Computed values

Formula	Space group	Case	Method	Result	measured
monoclinic borane (BH3)	P21/c	spin-paired calculation	PBE	crystal density 0.44 g/cc; cohesive energy (E_coh) 3.30 eV/atom	BH3 (phase not stated): density = 0.577 g/cm³ (90 K, solid)
CaTiN2	I-42d	-	HSEsol	magnetic moment per atom 0.00 μ_B/atom	-
hexagonal CaZnGe	P63/mmc	-	PBE	theoretical VBM–CBM gap 0.00 eV	-
cubic SrRhO3	-	double counting: following, kelvin: 600	PBEsol+DMFT at 600 K, paramagnetic	DMFT-calculated electronic gap of the paramagnet 0.0 eV; DMFT mass enhancement 1/Z 1.5; electronic specific heat coefficient γ per formula unit from dynamical mean-field theory 18.2 mJ/(mol K²); maximum persistent local magnetic moment along one axis in the paramagnetic state (DMFT) 0.5 μB; max. local √⟨m_z²⟩ (DMFT) 1.37 μB	-